With r²SCAN+rVV10 shifted to the HSE06 gap, we obtain for trigonal Cs₃Sb₂Br₉ in P-3m1 a refractive index for 589 nm light polarised normal to the c axis of 2.43 and a real part of the refractive index for E ∥ c at 589 nm of 2.45.

With DFT-r2SCAN, we obtain for tetragonal CuAu₅Zn₄ in P4/mmm (remark: metallic, and in good metals electrons carry most of the heat) a B/G ratio of 7.07, a longitudinal speed of sound of 3.43 km s⁻¹, a transverse sound velocity of 1.18 km s⁻¹, a mean sound speed of 1.35 km s⁻¹, a Debye temp. of 161 K and a lower limit of lattice thermal conductivity of 0.52 W/(m·K).